{"compound": "Au5Zn4Ge(110) surface", "space_group": "P4/mmm", "system": "d_slab = 9.1 Å", "method": "DFT (r2SCAN)", "E_surf [J/m²]": 0.7}
{"compound": "HfZrRuRh", "space_group": "F-43m", "method": "optB88-vdW", "remark": "doubtful", "average band velocity magnitude at E_F [10⁵ m/s]": 3.888}
{"compound": "CrCo3Te4Br4", "space_group": "P1", "method": "rVV10", "remark": "doubtful: the gap is so narrow that the bands may be inverted", "electron band mass [m0]": 0.64}
{"compound": "Na2Cu3Ge4O12", "space_group": "P-1", "system": "Si incorporated on the Ge sublattice (Si_Ge) (5-fold site), 1 of 8 replaced", "method": "DFT (r2SCAN)", "remark": "not the ground state; doubtful", "net spin magnetisation per cell [μB]": 6}
{"compound": "TlPS3(110) surface", "space_group": "Immm", "system": "d_slab = 10.2 Å", "method": "optB88-vdW", "ionization potential [eV]": 5.8}
{"compound": "Pt2Sn5(10-11) surface", "space_group": "R-3m", "system": "d_slab = 7.8 Å", "method": "hybrid DFT (HSE06)", "remark": "doubtful", "mean density of states in a window of roughly ±0.2 eV centred on E_F [states/eV per atom]": 0.353}
{"compound": "Hg4Zn2Se3Te3", "space_group": "Pm", "system": "As incorporated on the Te sublattice (As_Te) (next to 4 Hg), 1 of 6 replaced", "method": "r²SCAN0", "computed energy gap between occupied and unoccupied states [eV]": 0.000}
{"compound": "Pt3Ag7(110) surface", "space_group": "Pmm2", "system": "d_slab = 9.2 Å", "method": "hybrid DFT (HSE06)", "remark": "doubtful: it includes the strain energy of another functional's geometry", "E_surf [J/m²]": 0.9}
{"compound": "Fe5Pd7(100) surface", "space_group": "C2/m", "system": "d_slab = 19.8 Å", "method": "DFT (PBEsol)", "magnetization M [μB per atom]": 1.4}
{"compound": "SrGaP", "space_group": "Pnma", "method": "SevenNet-l3i5 (machine-learned potential)", "remark": "without LO-TO splitting", "ω_max(Γ) [1/cm]": 267}
{"compound": "zinc-blende InAs", "space_group": "F-43m", "method": "N12", "computed energy gap between occupied and unoccupied states [eV]": 0.000}
{"compound": "SrCaSn(110) surface", "space_group": "F-43m", "system": "d_slab = 8.2 Å", "method": "hybrid DFT (HSE06)", "ionization potential [eV]": 3.4}
{"compound": "Zr3Zn4Se", "space_group": "I4/mcm", "system": "N incorporated on the Se sublattice (N_Se), 1 of 4 replaced", "method": "hybrid DFT (HSE06)", "ΔE_sub [eV]": 0.6}
{"compound": "ScAgGa", "space_group": "P31m", "system": "neutral Sc-on-Ga antisite, 27-atom cell", "method": "HSE12s", "mean density of states in a window of roughly ±0.4 eV centred on E_F [states/eV per atom]": 0.381}
{"compound": "AgAu3In4Sn4", "space_group": "P-43m", "method": "DFT (r2SCAN)", "remark": "doubtful", "mean density of states in a window of roughly ±0.4 eV centred on E_F [states/eV per atom]": 0.348}
{"compound": "InAl2As2Sb", "space_group": "I-4m2", "method": "DFT (PBEsol)", "wavenumber of the lowest-lying optical phonon at the Brillouin zone centre (negative if imaginary) [1/cm]": 58.24}
{"compound": "Co3PdNi2", "space_group": "P3m1", "method": "DFT (r2SCAN)", "mean density of states in a window of roughly ±0.2 eV centred on E_F [states/eV per atom]": 0.918, "spin polarization near the Fermi level [%]": -67.44, "largest atomic spin magnetic moment [μB]": 2.057}
{"compound": "MgAg2Cu", "space_group": "I4/mmm", "method": "hybrid DFT (HSE06)", "remark": "doubtful: it includes the strain energy of another functional's geometry", "enthalpy of formation [eV per atom]": -0.1}
{"compound": "ZrTe2(001) surface", "space_group": "C2/m", "system": "d_slab = 14.5 Å", "method": "DFT (PBEsol)", "E_surf [J/m²]": 1.1}
{"compound": "TiCo(001) surface", "space_group": "Cmcm", "system": "d_slab = 7.9 Å", "method": "DFT (LDA)", "mean density of states in a window of roughly ±0.2 eV centred on E_F [states/eV per atom]": 0.911}
{"compound": "CaThBr6", "space_group": "Pmma", "system": "two-dimensional (2D) nanosheet, number of layers: 2", "method": "rVV10", "remark": "doubtful: the cell may not be fully relaxed", "electron affinity (EA) [eV]": 4.4}
{"compound": "Hf4Co7Ge6", "space_group": "Im-3m", "system": "Nb substituting for Hf, 1 in 8", "method": "DFT (PBEsol)", "ΔE_sub [eV]": 1.1}
{"compound": "NiAl5(10-10) surface", "space_group": "P-3m1", "system": "d_slab = 9.8 Å", "method": "DFT (LDA)", "workfunction [eV]": 4.1}
{"compound": "ordered In0.5Al0.5I2", "space_group": "P2_1/m", "system": "neutral I interstitial (I_i), calculated in a cell of 24 atoms", "method": "r²SCAN+rVV10", "net spin magnetisation per cell [μB]": 1, "largest atomic spin magnetic moment [μB]": 0.312}
{"compound": "Mg5Pd6Sn", "space_group": "P2/m", "method": "DFT (PBEsol)", "mean atomic volume [Å3/atom]": 16}
{"compound": "TaTiCo6", "space_group": "Cmmm", "method": "PBEsol+DMFT", "remark": "doubtful: the result may have an error that comes from the set-up or the analysis", "max. instantaneous d moment [μB]": 1.611}
{"compound": "MgZrSc5Sn", "space_group": "Amm2", "method": "DFT (PBEsol)", "enthalpy of formation [eV per atom]": -0.2}
{"compound": "Zr2Cu2P3", "space_group": "P-1", "system": "Sb substituting for P (next to 4 Cu and 3 Zr), 1 in 12", "method": "hybrid DFT (HSE06)", "ΔE_sub [eV]": 1.8}
{"compound": "ordered HfSe1.25S0.75", "space_group": "Pm", "method": "rVV10", "enthalpy of formation [eV per atom]": -1.4}
{"compound": "TaIrRh(10-10) surface", "space_group": "P6_3/mmc", "system": "d_slab = 11.4 Å", "method": "vdW-DF2", "mean density of states in a window of roughly ±0.2 eV centred on E_F [states/eV per atom]": 0.728}
{"compound": "hexagonal Co3N", "method": "PBEsol+DMFT", "largest persistent d-electron local moment in the paramagnet [μB]": 0.568, "max. instantaneous d moment [μB]": 1.575}
{"compound": "Hf2PtSe4TeS", "space_group": "Cm", "method": "rev-vdW-DF2", "remark": "doubtful: the gap is so narrow that the bands may be inverted", "electron band mass [m0]": 0.42}